orthorhombic HfZnGaAl (Pmmm) by PBEsol + SOC → intraband plasma frequency Ω_p 5.9 eV, Fermi-surface rms of the electron group velocity 0.93 ×10⁶ m/s, logarithmic moment ω_ln of the Eliashberg function 18 meV, root-mean-square phonon energy ħω_2 weighted by electron–phonon coupling 22 meV, λ⟨ω²⟩ 100 meV², median phonon energy weighted by α²F(ω)/ω 17 meV
orthorhombic Pd2In (Pnma) by DFT-r2SCAN → Drude plasma frequency in the a direction 3.7 eV, plasma frequency along the b axis 5.3 eV, c-axis plasma frequency 6.4 eV
Mg2Ga5 (I4/mmm) by DFT-r2SCAN → Drude plasma frequency in the a direction 5.4 eV, c-axis plasma frequency 3.7 eV
C11b Hf2Cu by PBEsol + SOC → intraband plasma frequency Ω_p 3.4 eV, Fermi-surface rms of the electron group velocity 0.42 ×10⁶ m/s, spin-summed density of states at the Fermi energy 0.46 per eV per atom, total e–ph coupling constant 0.29, transport electron-phonon coupling constant 0.31, phonon energy at which the cumulative transport electron-phonon coupling reaches half its total 12 meV
hexagonal DyCuGe (P63mc) by DFT-r2SCAN → intraband plasma frequency Ω_p 2.2 eV, Fermi-surface rms of the electron group velocity 0.47 ×10⁶ m/s, spin-summed density of states at the Fermi energy 0.15 per eV per atom, total e–ph coupling constant 0.14, transport electron-phonon coupling constant 0.15, phonon energy at which the cumulative transport electron-phonon coupling reaches half its total 15 meV
hexagonal La7Pd3 (P63mc) by DFT-r2SCAN → intraband plasma frequency Ω_p 1.9 eV, Fermi-surface rms of the electron group velocity 0.21 ×10⁶ m/s, logarithmic moment ω_ln of the Eliashberg function 6.9 meV, root-mean-square phonon energy ħω_2 weighted by electron–phonon coupling 8.1 meV, λ⟨ω²⟩ 53 meV², median phonon energy weighted by α²F(ω)/ω 7.0 meV
tetragonal CaCu4P2 (P42/mnm) by DFT-r2SCAN → Drude plasma frequency in the a direction 2.5 eV, c-axis plasma frequency 4.0 eV
ScNiGa2 (Cmcm) by DFT-r2SCAN → Drude plasma frequency in the a direction 4.9 eV, plasma frequency along the b axis 4.0 eV, c-axis plasma frequency 3.4 eV
hexagonal Zr6RuTe2 (P-62m) by PBEsol + SOC → intraband plasma frequency Ω_p 3.4 eV, Fermi-surface rms of the electron group velocity 0.35 ×10⁶ m/s, spin-summed density of states at the Fermi energy 0.76 per eV per atom, total e–ph coupling constant 0.57, transport electron-phonon coupling constant 0.62, phonon energy at which the cumulative transport electron-phonon coupling reaches half its total 14 meV
tetragonal Cu3Ag (P4/nmm) by DFT-r2SCAN → intraband plasma frequency Ω_p 8.6 eV, Fermi-surface rms of the electron group velocity 1.15 ×10⁶ m/s, logarithmic moment ω_ln of the Eliashberg function 14 meV, root-mean-square phonon energy ħω_2 weighted by electron–phonon coupling 17 meV, λ⟨ω²⟩ 47 meV², median phonon energy weighted by α²F(ω)/ω 15 meV
orthorhombic MgNiGe (Pnma) by DFT-r2SCAN → Drude plasma frequency in the a direction 3.5 eV, plasma frequency along the b axis 5.6 eV, c-axis plasma frequency 4.5 eV
CrB-type HfAl (Cmcm) by DFT-r2SCAN → Drude plasma frequency in the a direction 6.5 eV, plasma frequency along the b axis 3.6 eV, c-axis plasma frequency 3.8 eV
rhombohedral Pd15P2 (R-3) by DFT-r2SCAN → intraband plasma frequency Ω_p 3.0 eV, Fermi-surface rms of the electron group velocity 0.40 ×10⁶ m/s, logarithmic moment ω_ln of the Eliashberg function 11 meV, root-mean-square phonon energy ħω_2 weighted by electron–phonon coupling 16 meV, λ⟨ω²⟩ 39 meV², median phonon energy weighted by α²F(ω)/ω 11 meV
LaPdIn4 (Cmcm) by DFT-r2SCAN → Drude plasma frequency in the a direction 4.8 eV, plasma frequency along the b axis 3.4 eV, c-axis plasma frequency 4.1 eV
γ′-Cu3Al by DFT-r2SCAN → intraband plasma frequency Ω_p 8.2 eV, Fermi-surface rms of the electron group velocity 1.01 ×10⁶ m/s, spin-summed density of states at the Fermi energy 0.31 per eV per atom, total e–ph coupling constant 0.28, transport electron-phonon coupling constant 0.27, phonon energy at which the cumulative transport electron-phonon coupling reaches half its total 18 meV
TaPt3 (Pmmn) by DFT-r2SCAN → Drude plasma frequency in the a direction 4.3 eV, plasma frequency along the b axis 4.1 eV, c-axis plasma frequency 2.7 eV